DFT results

| formula | space group | case | theory | isotropic ¹⁷O hyperfine coupling a [MHz] | axial ¹⁷O hyperfine coupling b (A∥ = a + 2b) [MHz] | quadrupole coupling eQVzz/h of ¹⁷O [MHz] | net spin on the atom (in its Voronoi cell) [electrons] |
|---|---|---|---|---|---|---|---|
| α-quartz SiO2 | P3221 | Ge on Si's site next to interstitial O, charge +1, spin 1/2, about C1 symmetry, nucleus: O with 1 Si at 1.64 Å and 1 Ge at 1.70 Å, 2.63 Å from the atom with the most spin | PBEsol on HSE06 geometries | -6.93 | -7.53 | -6.80 | 0.043 |